First-principles data

ZnSiP2 (space group Pmm2) by PBE => relative energy E_rel (reference: I-42d ordering) 48.35 meV per atom